compound	symmetry	method	result
NbTiZr	Pm	r2SCAN	mean Zr Bader volume 20.8 Å³; mean Ti Bader volume 15.4 Å³; mean Nb Bader volume 22.3 Å³
Al3Ca3PtSi2	P-62m	r2SCAN	DOS(EF) 0.34 per eV per atom
CuLaNiSn2	P4/nmm	r2SCAN	interband contribution to ε2 at 0.5 eV 71; interband contribution to ε2 at 0.75 eV 32; interband contribution to ε2 at 1 eV 20; interband contribution to ε2 at 1.25 eV 24; interband contribution to ε2 at 1.5 eV 22; interband contribution to ε2 at 2 eV 15
Nb3S8W	R3m	r²SCAN+rVV10	ΔHf -1.13 eV per atom
Sr2Cu(PO4)2	C2/m	r2SCAN	Cu NQCC (absolute value) 35.2 MHz; highest ν_NQR(Cu) 17.6 MHz; Vzz(P) -2.05 ×10²¹ V/m²; EFG asymmetry (P) 0.95
scheelite-type F4SrZn	-	r2SCAN	average Bader charge of Sr 1.73 e; average Bader charge of Zn 1.49 e; average Bader charge of F -0.81 e
Nb3TaV	C2/m	r2SCAN	plasma energy 4.15 eV; rms Fermi velocity ⟨v_F²⟩^(1/2) 3.30 ×10⁵ m/s; figure of merit ρ0λ 10.4 ×10⁻¹⁶ Ω m²; lowest plasma frequency ωp 3.98 eV; maximum Drude plasma frequency 4.46 eV; ρλ along the most favorable axis 8.95 ×10⁻¹⁶ Ω m²
F7KSnZr	Pmna	r2SCAN	density-of-states mass of conduction electrons 12 m₀; 300 K effective density of conduction-band states NC 1e+21 per cm³; energy difference between the first and second conduction bands 0.00 eV; effective mass (holes) 5.1 m₀; hole DOS mass mdh 4.4 m₀; 300 K effective density of valence-band states NV 2.3e+20 per cm³
AsFO4Th	C2/m	r2SCAN	electron effective mass 1.40 m₀
MgRu2Si	Cmcm	r2SCAN	real part of the dielectric constant at a wavelength of 633 nm -1.9; imaginary dielectric function ε2(633 nm) 22
YbAuGaAl2	I4mm	r2SCAN	Yb 5d PDOS per atom integrated over occupied states 1.8; normalized first moment of the occupied Yb 5d projected density of states about EF -3.50 eV; Yb 4f PDOS per atom integrated over occupied states 13.7; normalized first moment of the occupied Yb 4f projected density of states about EF -0.29 eV; Au 5d PDOS per atom integrated over occupied states 9.5; normalized first moment of the occupied Au 5d projected density of states about EF -5.80 eV
Li2PbSSe3Si	Cm	r2SCAN	Pb 6s PDOS per atom integrated over occupied states 1.9; band center ε_6s − E_VBM of occupied Pb states -7.28 eV; Pb 6p PDOS per atom integrated over occupied states 1.5; Si 3p PDOS per atom integrated over occupied states 2.3; Se 4p PDOS per atom integrated over occupied states 4.8; band center ε_4p − E_VBM of occupied Se states -1.95 eV
Cu6TiZn6	Immm	r2SCAN	average Bader charge of Ti 1.35 e; average Bader charge of Cu -0.27 e; average Bader charge of Zn 0.05 e
InNi6Ta	P4/mmm	r2SCAN	DOS(EF) (with SOC) 0.13 per eV per atom
PS4Tb	I41/acd	r2SCAN	Vzz(P) 0.43 ×10²¹ V/m²; EFG asymmetry (P) 0.71
C3H10Cu2N14	P-1	r²SCAN+rVV10	G 7.1 GPa; E 18.7 GPa; lateral contraction ratio ν 0.32; crystal density 2.12 g/cc; modulus of hydrostatic compression 17.6 GPa; A^U 0.61
IrMg6Rh2	P-3m1	r2SCAN	Vzz(Rh) -1.66 ×10²¹ V/m²; EFG asymmetry (Rh) 0.00
Ge3La2MgZn4	P-4m2	r2SCAN	La 5d PDOS per atom integrated over occupied states 2.5; normalized first moment of the occupied La 5d projected density of states about EF -2.69 eV; La 4f PDOS per atom integrated over occupied states 0.2; normalized first moment of the occupied La 4f projected density of states about EF -1.88 eV; Zn 3d PDOS per atom integrated over occupied states 9.9; normalized first moment of the occupied Zn 3d projected density of states about EF -8.11 eV
Na3Pt10Si5	R32	r2SCAN	5d-projected local density of states at the Fermi level per eV per platinum atom 0.33; 3p-projected local density of states at the Fermi level per eV per silicon atom 0.36
Co3InSnS2	R-3m	r2SCAN	reflectance dip wavelength 480 nm; reflectance at the dip 39 %
Al3Mg2Pd2	C2/m	r2SCAN	G 52.0 GPa; E 132 GPa; lateral contraction ratio ν 0.26; crystal density 4.75 g/cc; modulus of hydrostatic compression 90.8 GPa; A^U 0.83
V2Te3Se	C2/m	r²SCAN+rVV10	average volume per atom 24.4 Å³/atom
InTe2Ti	P-3m1	r²SCAN+rVV10	Ti NQCC (absolute value) 9.55 MHz; highest ν_NQR(Ti) 2.05 MHz; Vzz(Te) 6.34 ×10²¹ V/m²; EFG asymmetry (Te) 0.00
Na3Np4O12	C2/c	r2SCAN	hole effective mass along [010] 9.9 m₀; hole effective mass mh* at 8° from [100] 49 m₀